| Formula | Symmetry | Case | Functional | Remark | Result |
|---|---|---|---|---|---|
| U₃H₂O₁₀ | P1̄ | F_O defect (site 5 of 5), 1 in 20 | LDA+U | - | net magnetic moment of the simulation cell (spin only) 1 μ_B; maximum site-projected spin moment 0.746 μ_B |
| Al₅InSb₆ | P3m1 | Pb_In defect, 1 in 4 | DFT-PBEsol | doubtful: the moment doesn't fit the electron count, so bands are partly filled on this k-mesh | net magnetic moment of the simulation cell (spin only) 0.556 μ_B; maximum site-projected spin moment 0.066 μ_B |
| PtCo₆Ir | P6̄m2 | Nᵢ⁰ defect, 24-atom cell | DFT-PBEsol | doubtful | net magnetic moment of the simulation cell (spin only) 30.26 μ_B |
| Cu₂MnTeO₆ | R3 | Mn_Cu⁰ defect (6-fold site), 40-atom cell | DFT-r2SCAN | - | net magnetic moment of the simulation cell (spin only) 16 μ_B; maximum site-projected spin moment 3.004 μ_B |
| layered NbLiO₂ | - | Mn_Nb defect, 1 in 8 | r2SCAN+rVV10 | - | net magnetic moment of the simulation cell (spin only) 2 μ_B; maximum site-projected spin moment 3.611 μ_B |
| Zn₄Mg₃O₇ | R3 | Vac_Mg⁰ defect, 28-atom cell | DFT-PBEsol | - | net magnetic moment of the simulation cell (spin only) 2 μ_B; maximum site-projected spin moment 0.245 μ_B |
| Al₂Ga₂P₃Sb | Amm2 | Vac_P⁰ defect (site 2 of 2), 32-atom cell | DFT-PBEsol | doubtful | net magnetic moment of the simulation cell (spin only) 0.176 μ_B; maximum site-projected spin moment 0.018 μ_B |
| SnCsF₃ | Pnma | Vac_F⁰ defect (site 2 of 3), 40-atom cell | AM05 | - | net magnetic moment of the simulation cell (spin only) 1 μ_B; maximum site-projected spin moment 0.666 μ_B |
| Al₆C₃N₂ | R3̄m | P_C defect (4-fold site), 1 in 12 | GAM | doubtful | net magnetic moment of the simulation cell (spin only) 0.126 μ_B; maximum site-projected spin moment 0.004 μ_B |
| NbAlSr₂O₆ | Fm3̄m | Mo_Al defect, 1 in 4 | DFT-r2SCAN | - | net magnetic moment of the simulation cell (spin only) 3 μ_B |
| IrRh | R-3m | Co substituting for Ir, 1 in 16 | DFT-HSE06 | doubtful | net magnetic moment of the simulation cell (spin only) 1.416 μ_B |
| Ga₂TeSe | - | Ga_Te⁰ defect in a sheet, 32-atom cell | r2SCAN+D3(BJ) | - | net magnetic moment of the simulation cell (spin only) 1 μ_B; maximum site-projected spin moment 0.130 μ_B |
| KCN₆O₂ | P1̄ | P_C defect, 1 in 4 | DFT-PBEsol | - | net magnetic moment of the simulation cell (spin only) 1 μ_B; maximum site-projected spin moment 0.124 μ_B |
| YBaBSe₄ | P2₁/m | I_Se defect (site 1 of 3), 1 in 16 | DFT-r2SCAN | - | net magnetic moment of the simulation cell (spin only) 1 μ_B; maximum site-projected spin moment 0.268 μ_B |
| CdCN2 | R-3m | Ge substituting for N, 3.85% Ge | r2SCAN+rVV10 | - | net magnetic moment of the simulation cell (spin only) 1 μ_B; maximum site-projected spin moment 0.085 μ_B |
| CdI2-type SiS₂ | - | Nb_Si defect, 6.25% Nb | DD-r2SCANH | - | net magnetic moment of the simulation cell (spin only) 1 μ_B; maximum site-projected spin moment 0.592 μ_B |
| Ba2YB2O6Cl | P21/m | neutral Ba vacancy (15-fold site), 48-atom cell | WC | doubtful: the moment doesn't fit the electron count, so bands are partly filled on this k-mesh | net magnetic moment of the simulation cell (spin only) 1.752 μ_B; maximum site-projected spin moment 0.363 μ_B |
| zinc-blende AlAs | F4̄3m | Cu_Al defect, 1 in 16 | r2SCANh | doubtful | net magnetic moment of the simulation cell (spin only) 0.249 μ_B; maximum site-projected spin moment 0.041 μ_B |
| La3InO6 | Cmc21 | Pb substituting for In, 1 in 4 | TASK | - | net magnetic moment of the simulation cell (spin only) 1 μ_B; maximum site-projected spin moment 0.274 μ_B |
| InTeI | C2/m | Vac_In⁰ defect, 36-atom cell | r2SCAN+D3(BJ) | - | net magnetic moment of the simulation cell (spin only) 1 μ_B; maximum site-projected spin moment 0.387 μ_B |
| VAg₂AsO₆ | P1̄ | Cd_Ag defect (3-fold site), 1 in 8 | DFT (LDA) | - | net magnetic moment of the simulation cell (spin only) 1 μ_B; maximum site-projected spin moment 0.262 μ_B |
| K₂H₆CoP₂O₈ | C2/m | N_O defect (2-fold site), 1 in 16 | DFT-r2SCAN | - | net magnetic moment of the simulation cell (spin only) 5 μ_B; maximum site-projected spin moment 2.665 μ_B |
| double perovskite La₂MgGeO₆ | - | Li_Ge defect, 1 in 4 | HLE16 | - | net magnetic moment of the simulation cell (spin only) 2.999 μ_B; maximum site-projected spin moment 0.451 μ_B |
| orthorhombic InS | - | Re_In defect, 1 in 16 | DFT-PBEsol | doubtful: the moment doesn't fit the electron count, so bands are partly filled on this k-mesh | net magnetic moment of the simulation cell (spin only) 1.11 μ_B; maximum site-projected spin moment 0.659 μ_B |